1. tetragonal CrPt4CuZn4 (P4mm, #99): DFT (PBE) largest atomic moment 2.86 μB, magnetisation 0.00 T, size of the spin polarisation at Fermi level 0.0 %, lead of parallel spins over the best other order -421 meV per magnetic atom
2. tetragonal VWO4 (I4_1md, #109): r2SCAN+U largest atomic moment 1.60 μB, magnetisation 0.53 T, size of the spin polarisation at Fermi level 100 %, lead of parallel spins over the best other order 36.3 meV per magnetic atom
3. monoclinic CaFeO2Br (C2/m, #12): r2SCAN+rVV10 largest atomic moment 3.68 μB, magnetisation 0.00 T, lead of parallel spins over the best other order -168 meV per magnetic atom
4. orthorhombic V2CrBC2 (Cmcm, #63): DFT (r2SCAN) largest atomic moment 1.66 μB, magnetisation 0.00 T, size of the spin polarisation at Fermi level 0.0 %, lead of parallel spins over the best other order -95 meV per magnetic atom
5. cubic CoZn (Fd-3m, #227): DFT (r2SCAN) largest atomic moment 1.82 μB, magnetisation 0.00 T, size of the spin polarisation at Fermi level 0.0 %, lead of parallel spins over the best other order -20 meV per magnetic atom
6. rhombohedral NaPrMn2O6 (R32, #155): hybrid DFT (HSE06) (remark: 4f moments left out) largest atomic moment 2.52 μB, magnetisation 0.00 T, lead of parallel spins over the best other order -58 meV per magnetic atom
7. tetragonal ThVH4 (I4_1/amd, #141): DFT (r2SCAN) largest atomic moment 1.70 μB, magnetisation 0.39 T, size of the spin polarisation at Fermi level 52 %, lead of parallel spins over the best other order 56 meV per magnetic atom
8. tetragonal Li2Mn4Se5 (I-4, #82): r2SCAN+rVV10 largest atomic moment 4.24 μB, magnetisation 0.00 T, lead of parallel spins over the best other order -119 meV per magnetic atom
9. MnRhSi (P-62m): DFT (r2SCAN) largest atomic moment 3.77 μB, magnetisation 1.12 T, size of the spin polarisation at Fermi level 21 %, lead of parallel spins over the best other order 110 meV per magnetic atom
10. Pb2YOsO6 (C2/m): DFT (r2SCAN) largest atomic moment 1.30 μB, magnetisation 0.00 T, lead of parallel spins over the best other order -74.8 meV per magnetic atom
11. rhombohedral SrEuZr2O6 (R32, #155): r2SCAN+rVV10 largest atomic moment 6.70 μB, magnetisation 0.59 T, lead of parallel spins over the best other order 2 meV per magnetic atom
12. hexagonal Tl3Fe2Cl9 (P6_3/mmc, #194): r2SCAN+U+rVV10 largest atomic moment 3.99 μB, magnetisation 0.00 T, lead of parallel spins over the best other order -9 meV per magnetic atom